clean TiN (100) facet, reaction Ru(tmm)(CO)3 → Ru(tmm)(CO)2* + CO* (Ru(tmm)(CO)3 = tricarbonyl(trimethylenemethane)ruthenium) at a full inhibitor layer of 1,2,4-triazole (bound by triazole → C2H2N3* + ½ H2; 5.6 per nm²), less one molecule per cell,, slab cell with a surface area of 1.78 nm² by r²SCAN+rVV10 (remark: an unconfirmed saddle; its electronic state is in doubt) => reacting Ru-C distance at the transition state 2.58 angstrom, reacting C-Ti distance at the transition state 3.49 angstrom
bare Ru(0001), reaction Ru(C6H6)(chd) → Ru(chd)* + C6H6* (Ru(C6H6)(chd) = (benzene)(1,3-cyclohexadiene)ruthenium) at a full inhibitor layer of bis(dimethylamino)dimethylsilane (bound by SiMe2(NMe2)2 → SiC6H17N2* + ½ H2; 1.9 per nm²), 1.57 nm² cell by r²SCAN+rVV10 (remark: an unconfirmed saddle; the inhibitors move aside, over an unknown barrier) => shortest reacting Ru–C bond distance in the transition-state structure, of 7 2.45 angstrom, r$_{TS}$(Ru–C), longest of 7 reacting contacts 5.00 angstrom, reacting Ru–Ru distance in the transition state 2.85 angstrom
pristine Cu(111), reaction Ru(EtCp)2 → Ru(EtCp)* + EtCp* (Ru(EtCp)2 = bis(ethylcyclopentadienyl)ruthenium) at a full inhibitor layer of iodoethane (bound by EtI → C2H5* + I*; 2.7 per nm²), less one molecule per cell,, slab cell with a surface area of 1.48 nm² by r²SCAN+rVV10 (remark: an unconfirmed saddle; the inhibitors move aside, over an unknown barrier) => shortest reacting Ru–C bond distance in the transition-state structure, of 5 3.39 angstrom, r$_{TS}$(Ru–C), longest of 5 reacting contacts 4.31 angstrom, reacting Ru-Cu distance at the transition state 2.52 angstrom, reacting C-Cu distance at the transition state 2.05 angstrom